Simulation summary

[rev-vdW-DF2] Ru(0001), with a quarter layer of O in hcp hollows (2×2), band of the rock of CH2 bonded to C and Zn (mixed with the rock of CH3 bonded to C; one mode per cell) at the reacting site after the step ZnEt2 → ZnEt* + Et*, A_cell = 1.0 nm² (remark: such values missed their lab check in r2SCAN+rVV10; the product may have lower forms): ω_harm = 610 cm⁻¹
[r2SCAN+rVV10] (101)-oriented alpha-cristobalite SiO2 with 4.9 Q3 Si-OH surface sites per nm², band of the O-H stretch of weakly hydrogen-bonded OH bonded to Si (the higher in wavenumber of 2 such; 4 modes per cell) at the reacting site after the step O-MoOCl3* + H2O → O-MoOCl2(OH)* + HCl (earlier: MoOCl4 binds at O-H and loses Cl as HCl), A_cell = 1.6 nm² (remark: such values missed their lab check in r2SCAN+rVV10; the product may have lower forms): intensity-weighted centroid of the harmonic frequencies = 3725 cm⁻¹, ω_harm (D in place of H) = 2713 cm⁻¹
[r2SCAN+rVV10] (0001)-oriented β-Si3N4 with 6.0 NH2 and 6.0 NH surface species per nm², band of the C-H stretch of CH3 bonded to N (mixed with the antisymmetric C-H stretch of CH3 bonded to N; the higher in wavenumber of 2 such; 2 modes per cell) at the reacting site before the step N-Hf(NH2)(NMe2)2* + NH3 → N-Hf(NH2)2(NMe2)* + HNMe2 (earlier: Hf(NMe2)4 binds at N-H and loses NMe2 as HNMe2, then NH3 replaces the grafted group's NMe2 with NH2, releasing HNMe2), A_cell = 1.5 nm² (remark: such values missed their lab check in r2SCAN+rVV10): intensity-weighted centroid of the harmonic frequencies = 3071 cm⁻¹, anharmonic frequency (Morse estimate) = 2937 cm⁻¹, ω_harm (D in place of H) = 2269 cm⁻¹
[r2SCAN+rVV10] hydroxylated α-Al2O3(0001), with 15.3 bridging OH per nm², gain peak (mostly the O-H stretch of weakly hydrogen-bonded OH bonded to two Al) in the infrared difference spectrum (after less before, reacting groups only, field normal to the surface, 20 cm-1 line width) of the step O-SiMe3* + Al2Me6 → O-Al2Me5* + SiMe4 (earlier: SiMe3(NMe2) binds at O-H and loses NMe2 as HNMe2), 1.4 nm² cell (remark: such values missed their lab check in r2SCAN+rVV10; the product may have lower forms): ω_harm = 3786 cm⁻¹